Computed values

PBEsol at r²SCAN's lattice predicts that a complex of a N substitutional on O and a Sr substitutional on Zr (NO–SrZr) in baddeleyite (ZrO2) (charge -1, at a 3-fold site of O, C1 symmetry) has a N–O bond length at the defect of 1.499 Å.